Calculated properties

## Ga3Al5Sb8 (R3m)
PET-MAD-S 1.6+D3(BJ) (machine-learned potential) results
elastic tensor component C44: 23.54 GPa
Poisson's ratio νH in the Hill approximation: 0.280
calculated Vickers hardness (empirical relation): 4.057 GPa

## Sc4GaAlN2 (P-6m2)
PET-OMAD-S (machine-learned potential) results
elastic tensor component C44: 66.62 GPa
Poisson's ratio νH in the Hill approximation: 0.226
polycrystalline longitudinal sound velocity: 6.933 km/s
polycrystalline transverse sound velocity: 4.124 km/s
θD from the mean sound velocity: 544.5 K

## tetragonal MoRh2Al (P4/mmm)
MACE-MPA-0 (machine-learned potential) results
elastic tensor component C44: 142.0 GPa
Poisson's ratio νH in the Hill approximation: 0.279
polycrystalline longitudinal sound velocity: 6.537 km/s
polycrystalline transverse sound velocity: 3.617 km/s
θD from the mean sound velocity: 496.4 K

## cubic RuRhZnSn (F-43m)
DFT-PBEsol results
elastic tensor component C44: 106.0 GPa
Poisson's ratio νH in the Hill approximation: 0.303
polycrystalline longitudinal sound velocity: 5.447 km/s
polycrystalline transverse sound velocity: 2.895 km/s
θD from the mean sound velocity: 393.3 K

## kappa-phase Zr9Mo4O3
CHGNet 0.3.0 (machine-learned potential) results
elastic tensor component C44: 14.96 GPa
Poisson's ratio νH in the Hill approximation: 0.432

## CsMnInCl6 (P312)
DFT-PBEsol results
elastic tensor component C44: 6.35 GPa
maximum atom-resolved spin moment: 4.435 μB
Poisson's ratio νH in the Hill approximation: 0.326
polycrystalline longitudinal sound velocity: 2.978 km/s
polycrystalline transverse sound velocity: 1.513 km/s
θD from the mean sound velocity: 159.4 K

## TaNi2P2 (P-3m1)
PET-OMat-S (machine-learned potential) results
elastic tensor component C44: 52.81 GPa
Poisson's ratio νH in the Hill approximation: 0.352
polycrystalline longitudinal sound velocity: 5.493 km/s
polycrystalline transverse sound velocity: 2.627 km/s
θD from the mean sound velocity: 368.4 K

## Sc3Rh2Ag (P4/mmm)
DFT-PBEsol results
elastic tensor component C44: 51.19 GPa
Poisson's ratio νH in the Hill approximation: 0.346
polycrystalline longitudinal sound velocity: 4.951 km/s
polycrystalline transverse sound velocity: 2.399 km/s
θD from the mean sound velocity: 310.6 K

## tetragonal ordered GaAs0.8Sb0.2 (I-4)
PET-OMat-S+D3(BJ) (machine-learned potential) results
elastic tensor component C44: 49.02 GPa
Poisson's ratio νH in the Hill approximation: 0.247
calculated Vickers hardness (empirical relation): 5.713 GPa
polycrystalline longitudinal sound velocity: 4.599 km/s
polycrystalline transverse sound velocity: 2.667 km/s
θD from the mean sound velocity: 305.3 K

## rhombohedral Ti2GaN (R3m)
PET-OMat-S (machine-learned potential) results
elastic tensor component C44: 100.7 GPa
Poisson's ratio νH in the Hill approximation: 0.234
polycrystalline longitudinal sound velocity: 6.993 km/s
polycrystalline transverse sound velocity: 4.119 km/s
θD from the mean sound velocity: 575.3 K

## trigonal PdNiAuIn2 (P3m1)
MACE-MPA-0 (machine-learned potential) results
elastic tensor component C44: 31.77 GPa
Poisson's ratio νH in the Hill approximation: 0.344
polycrystalline longitudinal sound velocity: 3.733 km/s
polycrystalline transverse sound velocity: 1.819 km/s
θD from the mean sound velocity: 229.5 K

## tetragonal Ti6In2N (P4/mmm)
PET-OMAD-S (machine-learned potential) results
elastic tensor component C44: 62.67 GPa
Poisson's ratio νH in the Hill approximation: 0.321

## trigonal Hf2ZrS3Se3 (P31m)
MACE-MPA-0+D3(BJ) (machine-learned potential) results
elastic tensor component C44: 9.17 GPa
Poisson's ratio νH in the Hill approximation: 0.222

## GaAlS3 (R3c)
PET-OMat-S (machine-learned potential) results
elastic tensor component C44: 27.86 GPa
maximum phonon frequency at Γ (simulation cell): 369.3 cm-1
Poisson's ratio νH in the Hill approximation: 0.315
polycrystalline longitudinal sound velocity: 6.282 km/s
polycrystalline transverse sound velocity: 3.264 km/s
θD from the mean sound velocity: 414.1 K

## tetragonal VMo4Ir5 (P4/mmm)
PET-OMAD-S (machine-learned potential) results
elastic tensor component C44: 187.9 GPa
Poisson's ratio νH in the Hill approximation: 0.277
polycrystalline longitudinal sound velocity: 5.624 km/s
polycrystalline transverse sound velocity: 3.124 km/s
θD from the mean sound velocity: 426.6 K

## SrCaTe4 (P4/nbm)
SevenNet-0 (machine-learned potential) results
elastic tensor component C44: 13.06 GPa
Poisson's ratio νH in the Hill approximation: 0.376